AlGe3Mo2 in P1 by r²SCAN → ρλ product along the least favorable axis 40.1 ×10⁻¹⁶ Ω m²
CrSiV2 in Ama2 by r²SCAN → ρλ product along the least favorable axis 31.9 ×10⁻¹⁶ Ω m²
Ca4GaSn3 in Pmm2 by r²SCAN → ρλ product along the least favorable axis 198 ×10⁻¹⁶ Ω m²
Au3Cu7Ga4 in C2/m by r²SCAN → ρλ product along the least favorable axis 11.8 ×10⁻¹⁶ Ω m²
CoNb in Pnma by r²SCAN → ρλ product along the least favorable axis 34.7 ×10⁻¹⁶ Ω m²
AgSn2Te4 in R-3m by r²SCAN+rVV10 → ρλ product along the least favorable axis 59.2 ×10⁻¹⁶ Ω m²
Ca3Ge4Pt4 in Immm by r²SCAN → ρλ product along the least favorable axis 26.3 ×10⁻¹⁶ Ω m²
Ag2Mg13 in P-1 by r²SCAN → ρλ product along the least favorable axis 14.7 ×10⁻¹⁶ Ω m²
BNi3YZn in P6/mmm by r²SCAN → ρλ product along the least favorable axis 19.5 ×10⁻¹⁶ Ω m²
AgBaPRu in P4/nmm by r²SCAN → ρλ product along the least favorable axis 44.8 ×10⁻¹⁶ Ω m²
CoPt4 in I4/mmm by r²SCAN → ρλ product along the least favorable axis 9.87 ×10⁻¹⁶ Ω m², current spin polarization 11 %
IrNi3 in P6_3/mmc by r²SCAN → ρλ product along the least favorable axis 8.12 ×10⁻¹⁶ Ω m², current spin polarization 39 %